{"formula": "α-cristobalite SiO2(101) with 4.9 single silanols per nm²", "case": "N atom (in C6H19GaN3; bonded to 2 C and Ga) of reacted Ga(NMe2)3 (turned into C6H19GaN3 (with H from the slab, on O)), coverage 0.61 per nm²", "xc": "r2SCAN ΔSCF on r2SCAN+rVV10 geometries", "remark": "its lab check passed, but had no case like this; other products may be lower", "N 1s core-electron binding energy (CEBE) from the adsorbate-free substrate's vacuum level on a scale anchored to one measured line [eV]": 403.54}
{"formula": "(0001) face of beta-Si3N4 bearing 6.0 NH2 and 6.0 NH species per square nanometre", "case": "surface N atom (bonded to 2 H and Si; accepting an H bond from N; level with the surface's top heavy atom; one of 9 alike)", "xc": "r2SCAN ΔSCF on r2SCAN+rVV10 geometries", "remark": "its lab check passed, but had no case like this", "nitrogen 1s ionisation energy referred to the vacuum level and calibrated against one measured line [eV]": 402.16, "ΔBE(N 1s) vs. the substrate peak [eV]": 1.74, "initial-state part of BE(N 1s) − BE(substrate N 1s) [eV]": 0.74, "N 1s core-level shift from the substrate line (final-state part only) [eV]": 1.00}
{"formula": "aminated monoclinic HfO2(001) slab with 3.8 NH2 and 3.8 OH per nm², both in bridge sites", "case": "N atom (in C6H18HfN3; bonded to 2 C and Hf; one of 2 alike) of the adsorbed product of the step N-H* + Hf(NMe2)4 → N-Hf(NMe2)3* + HNMe2, areal coverage of 0.95 per square nanometer", "xc": "HSE06 ΔSCF on r2SCAN+rVV10 geometries", "remark": "its lab check passed, but had no case like this; the surface is metastable, as it has a lower form; the product may have lower forms", "N 1s core-electron binding energy (CEBE) from the adsorbate-free substrate's vacuum level on a scale anchored to one measured line [eV]": 401.88}
{"formula": "TiN(001)/HfO2(010)/TiN(001) heterostructure with HfO2 in the monoclinic phase", "case": "N atom (bonded to 6 Ti at 2.02 to 2.16 Å; 3.4 Å from the defect's centre; 2.1 Å into the electrode from the electrode's outer plane) at interstitial H (3.1 Å into the electrode from the electrode's outer plane) in a stack", "xc": "LAK ΔSCF on r2SCAN geometries", "remark": "atoms' shifts narrowly missed their lab check; one small model of the interface; the stack has a lower, rebuilt form", "N 1s binding energy relative to the Fermi level, calibrated to one measured line [eV]": 397.15, "shift in the nitrogen 1s binding energy from its average in the interior of the electrode in the structure without the defect [eV]": 0.18}
{"formula": "Ru(0001) surface with a monolayer of hydrogen adsorbed at fcc hollow sites", "case": "N atom (in C6H16N, which has no bond to the surface; bonded to H and 3 C) of reacted NEt3 (turned into C6H16N (with H from the slab, with no bond to the surface)), areal coverage of 0.99 per square nanometer", "xc": "PBEsol ΔSCF on r2SCAN+rVV10 geometries", "remark": "its lab check passed, but had no case like this; other products may be lower; the hole is probably overscreened in this small cell; a charge-transfer final state, so the main line may lie higher", "N 1s binding energy (referenced to the Fermi level, calibrated to one measured line) [eV]": 402.72}